DFT results

[HSE06 on r²SCAN geometries] amorphous InGaZnO4 generated with a cooling rate of 270 K/ps, O atom (bonded to 1 In, 1 Ga and 1 Zn; 2.33 Å from the defect) at an O vacancy holding one H (charge +1; as H on metal; the missing O was bonded to 1 Ga and 3 Zn; nearest metals Ga at 1.8 Å, Zn at 2.1 Å, Zn at 2.3 Å, Zn at 2.8 Å and Zn at 2.9 Å) (remark: such values missed their lab check; a learned potential made the glass): C_Q(¹⁷O) = 5.74 MHz
[PBEsol at r²SCAN's lattice] α-quartz SiO2, H_i-C_O complex, C1 geometry, q = 0: C-H bond distance at the defect site = 1.099 angstrom